Crystal & Space group & Case & Method & Remark & Axial ⁹¹Zr hyperfine coupling b (A∥ = a + 2b) [MHz] \\
\hline
monoclinic ZrO2 & P21/c & Cl on O's site next to Nb on Zr's site, charge 0, spin 1, on the O site with 3 Zr at a mean 2.09 Å, about C1 symmetry, nucleus: Zr with 6 O at 2.04 to 2.26 Å and 1 Cl at 2.62 Å, 3.6 Å from the atom with the most spin & r²SCAN on HSE06 geometries & hardly checked against measurements for such a metal; the isotropic part lacks core polarization; in a test radical the isotropic part was over 25% off the all-electron value & -0.43 \\
HfZrO4 & Pc & Sr on Hf's site next to Ta on Hf's site, polar orthorhombic phase, Hf and Zr in alternate (001) planes, charge 0, spin 1/2, about C1 symmetry, nucleus: Zr with 7 O at 2.03 to 2.29 Å, 4.01 Å from the atom with the most spin & hybrid DFT (HSE06) & this charge is never the stable one; the isotropic part lacks core polarization & -5.12 \\